Calculated properties

Calculations on ScAlIn2N4 (P2/m) (+2% biaxial strain in the (001) plane, other dimensions held) with DFT (PBEsol) yield an energy relative to the unstrained cell of 12.84 meV/atom and a mean in-plane stress, positive in tension of 9.014 GPa.
With PET-MAD-S 1.6 (machine-learned potential), we obtain for InBPAs (Pmm2) an energy of formation of 0.02 eV per atom.
Calculations on Zr2AlC MAX phase (P63/mmc, #194) (biaxial ε∥ = -3%, (0001) plane) with DFT-LDA yield a density of states within about 0.2 eV of the Fermi level of 0.409 states/eV per atom.
With MACE-MPA-0 (machine-learned potential), we obtain for LiBaAs (P-6m2, #187) a volume of 27.6 Å³ per atom.
With DFT (PBEsol), we obtain for Ti3Nb3Al2C4 (P-3m1) (+1% biaxial strain in the (0001) plane) a strain normal to the (0001) plane of -0.773 %.
With DFT (PBE), we obtain for MoReB2 (I41md) a volume of 10.3 Å³ per atom.
Calculations on ordered AlAs0.875Sb0.125 (Pm, #6) (+1.2% strain applied along the [010] axis) with DFT (r2SCAN) yield a longest distance from Sb to its first shell of neighbours of 2.639 Å and a mean transverse strain of -0.283 %.
Calculations on YAl4GaN6 (P3m1, #156) with DFT-LDA yield a hole mass (harmonic mean over directions) of 0.830 m_e.
With SevenNet-l3i5 (machine-learned potential), we obtain for InScO3 (Pm-3m, #221) (remark: without LO-TO splitting) a top optical phonon of 619 cm⁻¹.
Calculations on AgCuIn4 (I422, #97) with DFT (PBEsol) yield a volume of 20.4 Å³ per atom.
Calculations on MgCdZn4O6 (Cm, #8) with MACE-MPA-0+D3(BJ) (machine-learned potential) (remark: without LO-TO splitting) yield a top optical phonon of 573 cm⁻¹.
Calculations on TiSi2O6 (C2, #5) (-3.6% strain applied along the [010] axis) with MACE-MPA-0 (machine-learned potential) yield a volume of 14.8 Å³ per atom.